Relaxed structures from a DFT study of the Sb vacancy at the Al core of the 30° Shockley partial in AlSb (F-43m)

They can include metastable forms and reference structures, such as a clean host or a free molecule. Learned potentials proposed many of the starting structures, and made any amorphous part.

The defect in the perfect supercell (Al288Sb287, charge -3), relaxed in r2SCAN:
575
Lattice="22.7057 -21.4071 0 22.7057 21.4071 0 0 0 17.4789" pbc="T T T"
Sb 20.18 -11.593 -0.002
Sb 22.706 -8.025 0.005
Sb 30.231 -8.006 0.003
Al 17.664 -7.134 -0.001
Al 25.239 -7.143 0
Sb 25.246 -4.463 0.004
Sb 32.762 -4.426 0.002
Al 20.194 -3.57 0
Sb 27.761 -0.906 0.004
Al 22.718 -0.006 -0.001
Al 30.285 -0.006 -0.001
Sb 30.272 2.677 0.003
Al 34.059 -10.666 2.126
Sb 34.009 -7.993 2.12
Al 36.546 -7.149 2.126
Sb 16.373 9.829 2.143
Al 21.436 -17.838 2.18
Sb 21.441 -15.162 2.181
Sb 29.014 -15.153 2.177
Al 16.393 -14.27 2.181
Al 23.965 -14.266 2.181
Sb 16.395 -11.592 2.182
Sb 23.968 -11.592 2.184
Sb 31.534 -11.577 2.167
Al 11.349 -10.7 2.18
Al 18.921 -10.702 2.183
Al 26.498 -10.699 2.179
Sb 11.352 -8.023 2.18
Sb 18.922 -8.025 2.186
Sb 26.479 -8.025 2.202
Al 13.876 -7.131 2.182
Al 21.451 -7.137 2.19
Al 29.012 -7.147 2.194
Sb 6.304 -4.455 2.179
Sb 13.878 -4.455 2.181
Sb 21.454 -4.46 2.187
Sb 29.018 -4.464 2.196
Sb 36.563 -4.465 2.166
Al 8.827 -3.56 2.18
Al 16.405 -3.565 2.182
Al 23.988 -3.577 2.188
Al 31.546 -3.564 2.193
Al 39.081 -3.579 2.17
Sb 1.257 -0.889 2.179
Sb 8.829 -0.886 2.18
Sb 16.403 -0.89 2.179
Sb 23.976 -0.897 2.187
Sb 31.529 -0.882 2.201
Sb 39.094 -0.896 2.176
Al 3.779 0.007 2.179
Al 11.353 0.012 2.179
Al 18.929 0.002 2.181
Al 26.506 -0.014 2.187
Al 34.057 -0.01 2.178
Al 41.613 -0.005 2.178
Sb 3.783 2.682 2.18
Sb 11.352 2.684 2.177
Sb 18.923 2.678 2.175
Sb 26.494 2.668 2.185
Sb 34.054 2.674 2.183
Sb 41.62 2.675 2.18
Al 6.307 3.583 2.178
Al 13.874 3.587 2.171
Al 21.448 3.567 2.179
Al 29.016 3.564 2.189
Al 36.575 3.566 2.18
Sb 21.442 6.244 2.173
Sb 29.01 6.244 2.184
Sb 36.577 6.245 2.181
Sb 13.865 6.259 2.158
Al 23.965 7.134 2.178
Al 31.532 7.136 2.182
Al 8.833 7.161 2.17
Al 16.386 7.155 2.164
Sb 23.962 9.811 2.174
Sb 31.532 9.815 2.18
Al 18.898 10.71 2.163
Al 26.483 10.704 2.178
Sb 18.903 13.385 2.156
Sb 26.487 13.382 2.176
Al 21.424 14.27 2.17
Al 29.008 14.276 2.178
Sb 21.437 16.948 2.176
Al 23.956 17.84 2.178
Sb 17.654 6.251 4.348
Al 12.613 7.16 4.346
Sb 12.599 9.832 4.326
Sb 20.172 9.815 4.348
Al 15.124 10.713 4.341
Sb 15.113 13.387 4.326
Al 17.636 14.266 4.345
Sb 22.702 -18.729 4.365
Al 25.225 -17.831 4.365
Sb 17.655 -15.163 4.366
Sb 25.23 -15.157 4.366
Al 20.179 -14.27 4.367
Al 27.757 -14.258 4.365
Sb 12.61 -11.593 4.366
Sb 20.183 -11.593 4.368
Sb 27.757 -11.586 4.368
Al 15.133 -10.701 4.366
Al 22.711 -10.702 4.371
Al 30.29 -10.693 4.365
Sb 15.137 -8.024 4.368
Sb 22.708 -8.025 4.38
Sb 30.279 -8.02 4.388
Al 32.819 -7.151 4.368
Al 10.089 -7.13 4.364
Al 17.664 -7.134 4.371
Al 25.24 -7.142 4.392
Sb 10.091 -4.454 4.364
Sb 17.667 -4.458 4.368
Sb 25.24 -4.463 4.381
Sb 32.791 -4.467 4.388
Sb 40.352 -4.461 4.358
Al 5.04 -3.561 4.364
Al 12.615 -3.56 4.365
Al 20.196 -3.57 4.373
Al 27.775 -3.584 4.388
Al 35.315 -3.586 4.365
Sb 5.044 -0.886 4.364
Sb 12.615 -0.886 4.364
Sb 20.19 -0.892 4.368
Sb 27.758 -0.901 4.381
Sb 35.312 -0.901 4.368
Sb 42.88 -0.893 4.363
Al 7.567 0.012 4.364
Al 15.14 0.007 4.361
Al 22.718 -0.006 4.373
Al 30.283 -0.008 4.392
Al 37.832 -0.01 4.365
Al 45.401 0.001 4.364
Sb 7.568 2.685 4.364
Sb 15.137 2.681 4.354
Sb 22.709 2.672 4.366
Sb 30.272 2.674 4.379
Sb 37.836 2.672 4.366
Al 10.092 3.586 4.361
Al 17.66 3.577 4.357
Al 25.235 3.559 4.371
Al 32.796 3.562 4.37
Al 40.357 3.565 4.365
Sb 25.228 6.239 4.364
Sb 32.793 6.243 4.367
Sb 10.089 6.257 4.359
Al 20.177 7.14 4.356
Al 27.749 7.134 4.368
Al 35.315 7.136 4.366
Sb 27.747 9.812 4.364
Al 22.694 10.704 4.356
Al 30.269 10.707 4.364
Sb 22.7 13.381 4.353
Sb 30.272 13.384 4.362
Al 25.22 14.274 4.359
Sb 25.224 16.951 4.362
Al 20.166 17.835 4.36
Al 11.348 -10.7 6.55
Al 34.07 -10.687 6.534
Sb 11.35 -8.023 6.55
Al 36.57 -7.152 6.534
Sb 6.305 -4.454 6.548
Al 8.828 -3.559 6.549
Al 39.085 -3.581 6.55
Sb 1.257 -0.889 6.548
Sb 8.829 -0.885 6.549
Sb 16.402 -0.891 6.546
Al 3.779 0.008 6.549
Al 11.353 0.013 6.548
Al 41.613 -0.005 6.55
Sb 3.784 2.683 6.55
Sb 11.352 2.685 6.547
Sb 18.922 2.679 6.544
Al 6.307 3.583 6.55
Al 13.877 3.58 6.538
Al 21.447 3.568 6.549
Sb 21.441 6.245 6.542
Sb 13.871 6.25 6.532
Al 16.393 7.145 6.535
Al 23.964 7.135 6.547
Sb 16.391 9.817 6.529
Sb 23.961 9.812 6.542
Sb 31.53 9.814 6.549
Al 18.91 10.706 6.535
Al 26.482 10.706 6.546
Sb 18.913 13.382 6.531
Sb 26.488 13.383 6.543
Al 21.432 14.27 6.537
Al 29.009 14.277 6.546
Sb 21.435 16.948 6.546
Al 23.956 17.841 6.547
Al 21.438 -17.837 6.55
Sb 21.443 -15.161 6.551
Sb 29.016 -15.152 6.552
Al 16.392 -14.272 6.551
Al 23.969 -14.265 6.553
Sb 16.395 -11.594 6.551
Sb 23.974 -11.59 6.555
Sb 31.539 -11.58 6.558
Al 18.92 -10.702 6.553
Al 26.506 -10.699 6.563
Sb 18.925 -8.025 6.557
Sb 26.514 -8.024 6.574
Sb 34.043 -8.017 6.589
Al 29.06 -7.153 6.611
Al 13.874 -7.131 6.551
Al 21.455 -7.137 6.567
Sb 13.877 -4.456 6.55
Sb 21.457 -4.46 6.56
Sb 29.029 -4.472 6.579
Sb 36.568 -4.468 6.557
Al 16.404 -3.566 6.551
Al 23.991 -3.578 6.572
Al 31.567 -3.606 6.611
Sb 23.977 -0.898 6.561
Sb 31.54 -0.916 6.573
Sb 39.095 -0.898 6.552
Al 18.927 0.003 6.55
Al 26.508 -0.017 6.572
Al 34.058 -0.018 6.562
Sb 26.494 2.666 6.559
Sb 34.054 2.667 6.554
Sb 41.621 2.675 6.55
Al 29.017 3.56 6.566
Al 36.574 3.561 6.552
Sb 29.009 6.241 6.555
Sb 36.576 6.242 6.551
Al 31.531 7.136 6.551
Al 8.836 7.158 6.55
Sb 22.703 -18.729 8.735
Al 25.226 -17.831 8.736
Sb 17.655 -15.163 8.735
Sb 25.231 -15.157 8.737
Al 20.179 -14.269 8.736
Al 27.757 -14.254 8.741
Sb 12.609 -11.593 8.734
Sb 20.182 -11.592 8.736
Sb 27.765 -11.584 8.747
Al 15.133 -10.701 8.735
Al 22.709 -10.7 8.74
Sb 15.134 -8.024 8.736
Sb 22.727 -8.024 8.748
Al 10.087 -7.13 8.734
Al 17.66 -7.133 8.739
Sb 10.09 -4.455 8.734
Sb 17.664 -4.457 8.737
Sb 40.352 -4.462 8.737
Al 5.04 -3.561 8.732
Al 12.614 -3.561 8.734
Al 20.192 -3.568 8.742
Sb 5.044 -0.886 8.733
Sb 12.615 -0.887 8.733
Sb 20.187 -0.89 8.737
Sb 35.313 -0.909 8.746
Sb 42.882 -0.893 8.734
Al 7.566 0.012 8.734
Al 15.141 0.003 8.73
Al 22.716 -0.004 8.743
Al 37.827 -0.013 8.741
Al 45.401 0.002 8.734
Sb 7.569 2.684 8.735
Sb 15.139 2.675 8.722
Sb 22.707 2.675 8.736
Sb 30.277 2.655 8.746
Sb 37.836 2.67 8.736
Al 10.092 3.588 8.733
Al 17.66 3.575 8.729
Al 25.232 3.563 8.74
Al 32.793 3.563 8.739
Al 40.356 3.565 8.735
Sb 17.656 6.249 8.723
Sb 25.226 6.242 8.733
Sb 32.792 6.244 8.735
Sb 10.09 6.258 8.738
Al 20.177 7.139 8.726
Al 27.747 7.137 8.736
Al 35.314 7.136 8.735
Al 12.616 7.154 8.72
Sb 12.607 9.816 8.719
Sb 20.176 9.814 8.723
Sb 27.745 9.815 8.732
Al 15.122 10.714 8.714
Al 22.696 10.704 8.727
Al 30.268 10.707 8.733
Sb 15.13 13.385 8.719
Sb 22.706 13.381 8.721
Sb 30.27 13.384 8.733
Al 17.643 14.265 8.719
Al 25.224 14.274 8.727
Sb 25.225 16.951 8.731
Al 20.164 17.834 8.732
Al 30.301 -10.683 8.768
Sb 30.316 -8.015 8.806
Al 25.27 -7.146 8.775
Sb 25.257 -4.466 8.755
Sb 32.798 -4.503 8.806
Al 27.803 -3.604 8.793
Al 35.309 -3.601 8.767
Sb 27.767 -0.916 8.755
Al 30.298 -0.034 8.774
Al 32.895 -7.205 8.902
Al 21.436 -17.838 10.919
Sb 21.441 -15.162 10.919
Sb 29.02 -15.151 10.923
Al 16.393 -14.269 10.919
Al 23.965 -14.265 10.921
Sb 16.395 -11.592 10.92
Sb 23.968 -11.591 10.921
Al 11.348 -10.7 10.919
Al 18.921 -10.701 10.921
Al 26.496 -10.693 10.934
Al 34.078 -10.584 10.888
Sb 11.35 -8.023 10.919
Sb 18.923 -8.024 10.921
Al 36.475 -7.195 10.888
Al 13.874 -7.131 10.921
Al 21.452 -7.137 10.925
Sb 6.304 -4.455 10.918
Sb 13.876 -4.455 10.92
Sb 21.455 -4.459 10.925
Al 8.826 -3.561 10.919
Al 16.402 -3.563 10.921
Al 23.989 -3.578 10.935
Al 39.058 -3.589 10.923
Sb 1.258 -0.889 10.918
Sb 8.828 -0.887 10.918
Sb 16.4 -0.888 10.919
Sb 23.977 -0.897 10.926
Sb 31.549 -0.95 10.95
Sb 39.094 -0.903 10.922
Al 3.779 0.008 10.918
Al 11.352 0.01 10.918
Al 18.926 0.003 10.921
Al 26.508 -0.015 10.934
Al 34.05 -0.01 10.934
Al 41.609 -0.007 10.919
Sb 3.784 2.682 10.919
Sb 11.352 2.681 10.916
Sb 18.92 2.679 10.916
Sb 26.493 2.668 10.924
Sb 34.054 2.674 10.92
Sb 41.621 2.674 10.919
Al 6.307 3.586 10.92
Al 13.879 3.571 10.907
Al 21.445 3.569 10.92
Al 29.017 3.563 10.924
Al 36.574 3.566 10.921
Sb 13.876 6.235 10.899
Sb 21.439 6.246 10.915
Sb 29.009 6.244 10.919
Sb 36.577 6.246 10.919
Al 23.962 7.136 10.918
Al 31.532 7.136 10.92
Al 8.835 7.185 10.924
Al 16.39 7.15 10.907
Sb 16.384 9.822 10.908
Sb 23.96 9.813 10.914
Sb 31.531 9.815 10.918
Al 18.904 10.707 10.906
Al 26.482 10.706 10.917
Sb 18.929 13.382 10.898
Sb 26.485 13.383 10.916
Al 21.441 14.27 10.905
Al 29.006 14.276 10.918
Sb 21.439 16.949 10.915
Al 23.957 17.842 10.916
Sb 31.555 -11.561 10.951
Sb 26.55 -8.022 10.95
Sb 29.074 -4.503 10.964
Sb 36.555 -4.49 10.951
Al 29.133 -7.203 11.095
Al 31.639 -3.657 11.094
Sb 33.969 -7.965 11.214
Sb 22.699 -18.731 13.103
Al 25.221 -17.835 13.103
Sb 17.657 -15.158 13.104
Sb 25.224 -15.164 13.104
Al 20.18 -14.267 13.104
Al 27.747 -14.257 13.104
Sb 12.611 -11.591 13.104
Sb 20.181 -11.591 13.106
Sb 27.755 -11.594 13.105
Al 15.134 -10.7 13.105
Al 22.708 -10.7 13.107
Al 30.251 -10.587 13.113
Sb 15.136 -8.023 13.105
Sb 22.71 -8.025 13.108
Al 10.088 -7.13 13.104
Al 17.663 -7.133 13.107
Al 25.246 -7.149 13.113
Sb 10.09 -4.454 13.104
Sb 17.665 -4.457 13.106
Sb 25.251 -4.467 13.115
Sb 40.357 -4.46 13.1
Al 5.038 -3.563 13.103
Al 12.614 -3.56 13.105
Al 20.193 -3.569 13.109
Al 27.797 -3.599 13.125
Al 35.202 -3.585 13.112
Sb 5.042 -0.889 13.103
Sb 12.614 -0.886 13.104
Sb 20.188 -0.891 13.106
Sb 27.766 -0.909 13.115
Sb 35.319 -0.895 13.105
Sb 42.882 -0.892 13.102
Al 7.565 0.009 13.103
Al 15.139 0.008 13.104
Al 22.717 -0.005 13.11
Al 30.293 -0.01 13.112
Al 37.827 -0.001 13.104
Al 45.4 0 13.102
Sb 7.566 2.68 13.103
Sb 15.135 2.681 13.1
Sb 22.708 2.674 13.105
Sb 30.274 2.673 13.107
Sb 37.841 2.68 13.104
Al 10.089 3.587 13.1
Al 17.658 3.578 13.101
Al 25.234 3.563 13.107
Al 32.795 3.566 13.106
Al 40.359 3.572 13.104
Sb 25.226 6.242 13.103
Sb 32.793 6.246 13.105
Sb 10.089 6.251 13.101
Sb 17.652 6.251 13.096
Al 12.616 7.15 13.078
Al 20.174 7.141 13.099
Al 27.749 7.135 13.104
Al 35.316 7.138 13.104
Sb 12.596 9.796 13.052
Sb 20.172 9.816 13.095
Sb 27.746 9.814 13.102
Al 15.097 10.731 13.087
Al 22.693 10.705 13.099
Al 30.269 10.707 13.103
Sb 15.145 13.401 13.052
Sb 22.699 13.382 13.098
Sb 30.27 13.384 13.103
Al 17.646 14.265 13.077
Al 25.218 14.273 13.101
Sb 25.223 16.95 13.102
Al 20.163 17.835 13.099
Sb 30.583 -7.967 13.19
Sb 32.842 -4.77 13.189
Al 33.989 -10.596 15.165
Al 29.054 -7.194 15.205
Al 36.456 -7.107 15.165
Al 31.605 -3.586 15.205
Al 21.44 -17.833 15.289
Sb 21.442 -15.158 15.29
Sb 28.999 -15.174 15.287
Al 16.394 -14.268 15.289
Al 23.965 -14.264 15.289
Sb 16.396 -11.591 15.29
Sb 23.966 -11.592 15.293
Sb 31.503 -11.613 15.257
Al 11.349 -10.7 15.289
Al 18.921 -10.701 15.291
Al 26.494 -10.694 15.283
Sb 11.351 -8.023 15.289
Sb 18.923 -8.025 15.292
Sb 26.495 -8.023 15.301
Al 13.876 -7.131 15.29
Al 21.452 -7.137 15.294
Sb 6.304 -4.455 15.288
Sb 13.877 -4.455 15.29
Sb 21.454 -4.46 15.294
Sb 29.056 -4.49 15.299
Sb 36.586 -4.424 15.257
Al 8.827 -3.56 15.289
Al 16.403 -3.564 15.291
Al 23.988 -3.579 15.295
Al 39.084 -3.555 15.281
Sb 1.253 -0.894 15.288
Sb 8.829 -0.886 15.289
Sb 16.401 -0.889 15.289
Sb 23.977 -0.898 15.294
Sb 31.533 -0.897 15.3
Sb 39.108 -0.876 15.286
Al 3.774 0 15.288
Al 11.352 0.013 15.288
Al 18.927 0.003 15.29
Al 26.509 -0.013 15.294
Al 34.051 -0.006 15.282
Al 41.621 0.008 15.287
Sb 3.774 2.672 15.288
Sb 11.351 2.684 15.286
Sb 18.921 2.679 15.286
Sb 26.494 2.669 15.293
Sb 34.056 2.678 15.292
Sb 41.626 2.685 15.289
Al 6.296 3.57 15.288
Al 13.874 3.586 15.285
Al 21.447 3.569 15.289
Al 29.017 3.564 15.293
Al 36.575 3.568 15.288
Sb 21.441 6.245 15.284
Sb 29.01 6.244 15.29
Sb 36.578 6.248 15.29
Sb 13.866 6.254 15.277
Al 8.811 7.149 15.282
Al 23.963 7.135 15.287
Al 31.532 7.137 15.29
Al 16.385 7.155 15.278
Sb 16.377 9.826 15.27
Sb 23.961 9.812 15.284
Sb 31.532 9.815 15.288
Al 18.896 10.71 15.278
Al 26.482 10.705 15.287
Sb 18.907 13.385 15.276
Sb 26.486 13.382 15.286
Al 21.424 14.268 15.283
Al 29.007 14.276 15.288
Sb 21.434 16.946 15.285
Al 23.953 17.837 15.287
Al 34.114 -8.068 15.405
Al 32.759 -7.109 17.333
Al 30.289 -10.675 17.446
Al 35.298 -3.591 17.446
Sb 12.563 9.854 17.386
Al 15.086 10.739 17.439
Sb 15.08 13.413 17.386
Sb 22.701 -18.73 17.474
Al 25.223 -17.833 17.474
Sb 17.655 -15.161 17.475
Sb 25.226 -15.159 17.475
Al 20.179 -14.269 17.475
Al 27.751 -14.256 17.47
Sb 12.611 -11.591 17.475
Sb 27.757 -11.585 17.471
Al 15.135 -10.7 17.475
Al 22.707 -10.701 17.477
Sb 15.137 -8.023 17.476
Al 10.089 -7.13 17.474
Sb 10.091 -4.454 17.474
Sb 17.665 -4.458 17.476
Sb 40.353 -4.46 17.463
Al 5.039 -3.563 17.473
Al 12.615 -3.56 17.475
Al 27.788 -3.593 17.461
Sb 5.043 -0.888 17.473
Sb 12.615 -0.886 17.473
Sb 20.189 -0.892 17.476
Sb 35.311 -0.901 17.47
Sb 42.882 -0.893 17.472
Al 7.566 0.01 17.474
Al 15.14 0.008 17.473
Al 37.827 -0.006 17.469
Al 45.401 0.001 17.474
Sb 7.567 2.682 17.472
Sb 15.136 2.681 17.468
Sb 22.709 2.673 17.474
Sb 37.837 2.676 17.474
Al 10.091 3.588 17.471
Al 17.659 3.577 17.47
Al 25.235 3.562 17.477
Al 32.795 3.566 17.476
Al 40.357 3.568 17.474
Sb 25.227 6.241 17.473
Sb 32.793 6.246 17.476
Sb 10.088 6.255 17.464
Sb 17.653 6.251 17.462
Al 20.175 7.141 17.468
Al 27.75 7.135 17.475
Al 35.316 7.138 17.475
Al 12.604 7.186 17.453
Sb 20.172 9.816 17.461
Sb 27.747 9.813 17.472
Al 22.693 10.704 17.468
Al 30.269 10.706 17.473
Sb 22.699 13.381 17.467
Sb 30.272 13.384 17.473
Al 17.608 14.265 17.452
Al 25.219 14.273 17.471
Sb 25.223 16.949 17.472
Al 20.163 17.834 17.47
